Calculated properties

- O-site C near the a-HfO2/a-In3GaZn2O8 interface, 0.5 Å into the a-In3GaZn2O8 from interface 1: TASK (remark: one site in one model; a metastable level in HSE06; the glass itself may hold the carrier; includes a wider rearrangement of the stack; the same calculation in HSE06 missed its lab check) ε(+4/+3) − E_VBM, a-In3GaZn2O8 1.91 eV, ε(+3/+2) − E_VBM, a-In3GaZn2O8 0.82 eV, ε(+1/0) − E_VBM, a-In3GaZn2O8 1.87 eV, ε(0/-1) − E_VBM, a-In3GaZn2O8 1.67 eV